C14 Laves phase ScTc2 (P63/mmc), (10-10) surface, 9.0 Å film | GAM (remark: doubtful: it includes the strain energy of another functional's geometry) | specific surface energy: 2.35 J m⁻²
(11-20) hcp nickel surface (P63/mmc), 7.3 Å film | DFT-r2SCAN (remark: doubtful: it includes the strain energy of another functional's geometry) | specific surface energy: 2.32 J m⁻²; vs experimental value: Ni (Fm-3m): mean surface energy 2.28 J/m² (solid-vapor surface)
Fe3Co2Pt4Ni (Pmm2), (110) surface, 8.6 Å film | DFT-r2SCAN | specific surface energy: 1.89 J m⁻²
(111) Tl3Eu surface (Pm-3m), 8.2 Å film | DFT-PBEsol | near-E_F spin polarization: 43.10 % | maximum atom-resolved spin moment: 6.624 μB
(100) NiIr2La2 surface (Immm), 4.3 Å film | r2SCAN+rVV10 | specific surface energy: 1.44 J m⁻²
Pd2RuHf3, slab cut parallel to the (110) plane, about 9 Å thick, with Pt for the outermost Pd | DFT-PBEsol | avg. NN distance r_NN: 2.711 Å | vertical distance between the top and bottom atoms: 6.977 Å | nearest-neighbour distance from a substitution site to the rest of the slab: 2.669 Å
Bi3ScSb2Te9 (P3m1), neutral interstitial Cu (Cu_i), 45-atom cell, from the pure elements | r2SCAN+D3(BJ)+SOC (remark: doubtful: it includes the strain energy of another functional's geometry) | formation enthalpy: 0.27 eV
(100) SnPd4 surface (Fdd2), 4.8 Å film | HISS (remark: doubtful: it includes the strain energy of another functional's geometry) | specific surface energy: 1.18 J m⁻²
AlNa3As2 (Ibam), P substituting for As (PAs), 1 in 16 | PET-OMat-S (machine-learned potential) | ΔE_sub: -0.02 eV
(010) Cs2GeSeTe surface (P21/m), 4.4 Å film | DFT-PBEsol | avg. NN distance r_NN: 2.829 Å | slab thickness d between the centres of the outermost atoms: 3.691 Å | smallest interatomic separation: 2.371 Å
Mo2SSe2Te (Cm), isolated sheet, 1 layer | HISS (remark: doubtful) | ionization energy: 5.41 eV
(100) NbMnO4 surface (I-4m2), 7.8 Å film | DFT-PBEsol | magnetic moment per atom: 0.67 μ_B/atom
RhCo4 (P-6m2), Zn substituting for Co (site 4 of 5), 12.5% Zn | DFT-HSE06 | density of states N(E) averaged over approximately E_F ± 0.4 eV: 0.312 states/eV per atom | near-E_F spin polarization: -19.69 % | total spin magnetic moment of the cell: 14.95 μB | maximum atom-resolved spin moment: 2.279 μB
Hf3WAl8 (R3m), Pb substituting for Al (site 2 of 4), 1 in 32 | DFT-PBEsol | ΔE_sub: 2.57 eV
CoGdSi3 (I4mm), Al substituting for Si (AlSi) (5-fold site), 1 in 15 | DFT-r2SCAN | density of states N(E) averaged over approximately E_F ± 0.4 eV: 0.311 states/eV per atom | near-E_F spin polarization: 0.03 % | total spin magnetic moment of the cell: 34.77 μB | maximum atom-resolved spin moment: 7.056 μB
(11-20) LuFrS2 surface (R-3m), 4.0 Å film | mTASK (remark: doubtful) | theoretical E_g: 5.07 eV